{"compound": "wurtzite ZnS", "space_group": "P63mc", "method": "GW (G₀W₀@PBE)", "computed smallest valence-to-conduction band gap at the same k-point [eV]": 3.437, "measured": "band gap = 3.91 eV (2H, 2 K, gap at Gamma)"}
{"compound": "Ti2N2O", "space_group": "Cmc2_1, orthorhombic", "system": "under biaxial strain of -3% in the (100) plane", "method": "DFT (PBEsol)", "computed smallest valence-to-conduction band gap at the same k-point [eV]": 2.234}
{"compound": "ferroelectric lithium tantalate", "space_group": "R3c, rhombohedral", "system": "-0.5% uniaxial strain parallel to [11-20]", "method": "PBE0@PBE", "computed smallest valence-to-conduction band gap at the same k-point [eV]": 6.342, "measured": "unstrained LiTaO3 (R3c): smallest direct gap = 4.9 eV (298 K)"}
{"compound": "ordered Sn0.5Ge0.5Si2N4", "space_group": "Pm, monoclinic", "method": "HSE06@PBE", "computed smallest valence-to-conduction band gap at the same k-point [eV]": 4.146}
{"compound": "Ca3WO6", "space_group": "P21/c", "system": "+1.6% biaxial strain in the (001) plane, other dimensions held", "method": "HSE06@PBE", "computed smallest valence-to-conduction band gap at the same k-point [eV]": 5.066}
{"compound": "InGa2AlSe4", "space_group": "P3m1", "system": "-1% biaxial strain in the (0001) plane", "method": "HSE06@PBE", "computed smallest valence-to-conduction band gap at the same k-point [eV]": 1.809}
{"compound": "Pd3Nb2Te8", "space_group": "Pbam", "method": "r²SCAN+rVV10", "computed smallest valence-to-conduction band gap at the same k-point [eV]": 0.416}
{"compound": "Ge2STe", "space_group": "Cm", "system": "at 8 GPa", "method": "DFT (PBE)", "remark": "doubtful: the gap is so narrow that the bands may be crossed or inverted", "computed smallest valence-to-conduction band gap at the same k-point [eV]": 0.192}